First-principles data

YZn (110) [Pm-3m] deposited on LuMg (100) [Pm-3m]; r2SCAN+rVV10; work of separation (WoS) 2.13 J/m²; shortest interatomic distance across the interface 2.79 Å; contact potential difference V$_{CPD}$ 0.536 eV
Fm-3m K2O(111) on P-3m1 Pd3P2S8(0001); r2SCAN+rVV10; work of separation (WoS) 0.619 J/m²; shortest interatomic distance across the interface 1.66 Å; potential step due to the interface dipole -3.44 eV
Fm-3m Rh(100) on Pnma TiSi(001); r2SCAN+rVV10; work of separation (WoS) 4.57 J/m²; shortest interatomic distance across the interface 2.26 Å; contact potential difference V$_{CPD}$ 1.21 eV
carbon (0001) [P6$_{3}$/mmc] deposited on magnesium bromide (0001) [P-3m1]; r2SCAN+rVV10 (remark: this method failed a lab check: work of separation); work of separation (WoS) 0.257 J/m²
sodium chloride (110) [Fm-3m] deposited on Ag$_{2}$SiS$_{3}$ (001) [P2$_{1}$/c]; r2SCAN+rVV10; work of separation (WoS) 0.313 J/m²; shortest interatomic distance across the interface 2.65 Å; potential step due to the interface dipole -0.339 eV
lutetium phosphate (100) [I4$_{1}$/amd] deposited on RbYS$_{2}$ (0001) [R-3m]; r2SCAN+rVV10; work of separation (WoS) 0.183 J/m²; shortest interatomic distance across the interface 3.01 Å; potential step due to the interface dipole 0.559 eV
praseodymium bromide (10-10) [P6$_{3}$/m] deposited on Ag$_{2}$ZnSiS$_{4}$ (010) [Pc]; r2SCAN+rVV10; work of separation (WoS) 0.249 J/m²; shortest interatomic distance across the interface 3.13 Å; potential step due to the interface dipole -0.0337 eV
lithium sulfide (110) [Fm-3m] deposited on potassium phosphide (10-10) [P6$_{3}$/mmc]; r2SCAN+rVV10; work of separation (WoS) 0.376 J/m²; shortest interatomic distance across the interface 2.26 Å; potential step due to the interface dipole 0.451 eV